1. B3AlP3As (space group Amm2), at 1.5 GPa: MACE-MPA-0 (machine-learned potential) (remark: without LO-TO splitting) highest Γ-point phonon frequency 543 cm⁻¹
2. Ba<sub>2</sub>Te<sub>2</sub>SeS (space group P1), -2.4% isotropic strain within the (001) plane: PBEsol atomic volume 34.2 Å³ per atom
3. Ag<sub>3</sub>Pt (space group I4/mmm): PET-MAD-S 1.6 (machine-learned potential) Voigt–Reuss–Hill shear modulus 33.77 GPa, Young's modulus E in the Hill approximation 92.15 GPa, C<sub>11</sub> 143.2 GPa, C<sub>12</sub> 94.75 GPa, C<sub>13</sub> 102.2 GPa, C<sub>33</sub> 133.9 GPa
4. CsRbPb2I6 (space group Pmn21): HLE17 (remark: doubtful) directionally averaged hole effective mass (harmonic mean) 1.056 m0
5. Zn<sub>5</sub>NiO<sub>6</sub> (space group C2/m), strained +4.5% in shear between [100] and [010]: AM05 calculated VBM–CBM gap 0.34 eV
6. TaS<sub>2</sub>H (space group R3m): r²SCAN+D3(BJ) electron effective mass m* 0.66 m0
7. Ti2MoAl5 (space group Pmm2): HSE06 atomic volume 15.5 Å³ per atom
8. SrLaCu<sub>4</sub>Si<sub>4</sub> (space group Cmmm): PBEsol bulk modulus 106 GPa
9. TaNbMo<sub>6</sub> (space group P4/mmm): PET-OMat-S (machine-learned potential) Voigt–Reuss–Hill shear modulus 94.35 GPa, Young's modulus E in the Hill approximation 249.4 GPa, C<sub>11</sub> 352.7 GPa, C<sub>12</sub> 196.9 GPa, C<sub>13</sub> 149.7 GPa, C<sub>33</sub> 400.9 GPa
10. Ba<sub>4</sub>CuAu<sub>3</sub> (space group P-6m2): PET-OMAD-S (machine-learned potential) maximum zone-centre vibrational frequency of the computational cell 131.9 cm⁻¹, alloy formation enthalpy from the P63/mmc parent compounds BaCu and BaAu -9.325 meV/atom
11. TiNbMnRu (space group Cmm2): SOGGA calculated VBM–CBM gap 0.00 eV
12. Ag<sub>3</sub>SbSe<sub>3</sub> (space group R3c), in the Ag<sub>3</sub>SbS<sub>3</sub> lattice: HISS+SOC calculated VBM–CBM gap 1.20 eV